DFT results

## Ni(111) with adsorbed Ni(CO)$_4$
RPBE//rev-vdW-DF2 results
remark: the same calculation in rev-vdW-DF2 missed its lab check; some starts fell apart, so it may be short-lived
adsorption energy (negative if bound): -1.13 eV
formation energy (against Ni(s), CH4(g), H2O(g) and H2(g)): 7.09 eV